Simulation summary

Within r2SCAN+rVV10, C$_{16}$H$_{12}$CdO$_{5}$ (space group P2/c) is found to have an average Bader volume per Cd atom of 15.1 Å³, an average Bader volume per H atom of 5.5 Å³, an average Bader volume per C atom of 10.1 Å³ and an average Bader volume per O atom of 16.8 Å³.